Computed values

r2SCAN+U gives CsTiCl3 [C2/m] a volume per atom of 29.3 A^3/atom.
r2SCAN+rVV10 gives Zr2TiI6 [P2_1/m] a volume per atom of 32.2 A^3/atom.